{"formula": "tetragonal GaCuPdPt", "sg": "P4mm", "xc": "PET-OMAD-S (machine-learned potential)", "energy of formation [eV per atom]": -0.4}